Calculated properties

At the r2SCAN meta-GGA level, PtV4N3 (P63/mmc) (no spin) shows a crystallographic density D_x of 9.20 g/cm3, an E_coh per atom of 5.87 eV/atom and a D(E_F) of 0.746 per eV per atom.

At the r2SCAN+U level, orthorhombic NiIr₂O₅ (Pmn2₁, #31) shows a crystallographic density D_x of 10.50 g/cm3, an energy above the lowest-energy combination of other phases of 46 meV atom⁻¹ and a D(E_F) of 0.35 per eV per atom.